First-principles data

Formula & Symmetry & Method & DOS at E_F [per eV per atom] \\
\hline
Mo-Pt compound MoPt3 & P4/mmm, No. 123 & r²SCAN & 0.73 \\